* amorphous Si3N4 surface carrying 4.3 × 10¹⁴ NH2/cm² and 4.3 × 10¹⁴ NH/cm², band of the symmetric C-H stretch of CH3 bonded to N (the higher in wavenumber of 2 such; one mode per cell) at the reacting site after the step N-H* + Hf(NMe2)4 → N-Hf(NMe2)3* + HNMe2, A_cell = 1.2 nm²: PBEsol (remark: not checked against measurements; one small patch, and a learned potential made the glass; the product may have lower forms) infrared intensity per cell for polarization perpendicular to the surface 30 km/mol
* low-cristobalite SiO2(101) (single-silanol coverage: 4.9 nm⁻²), band of the bend of OH bonded to Si (mixed with the Si-O stretch of OH bonded to Si; motion of the slab's own bonds; the lower in wavenumber of 2 such; 4 modes per cell) at the reacting site after the step O-H* + MoOCl4 → O-MoOCl3* + HCl, A_cell = 1.6 nm²: PBEsol (remark: not checked against measurements; the product may have lower forms) infrared intensity per cell for polarization perpendicular to the surface 110 km/mol
* GaN(10-10), with one NH2 on each top Ga and one H on each top N, band of the bend of NH bonded to three Ga (the lower in wavenumber of 2 such; one mode per cell) at the reacting site before the step N-H* + SiMe3(NMe2) → N-SiMe3* + HNMe2, 1.0 nm² cell: PBEsol (remark: not checked against measurements) infrared intensity per cell for polarization perpendicular to the surface 0.1 km/mol
* hydroxylated (001) face of monoclinic-phase HfO2 with bridge-bonded OH at an areal density of 7.6 nm⁻², band of the O-H stretch of weakly hydrogen-bonded OH bonded to two Hf (one mode per cell) at the reacting site before the step O-H* + O-MoO2Cl* → (O)2MoO2* + HCl (earlier: MoO2Cl2 binds at O-H and loses Cl as HCl), A_cell = 1.1 nm²: rev-vdW-DF2 (remark: not checked against measurements) infrared intensity per cell for polarization perpendicular to the surface 33 km/mol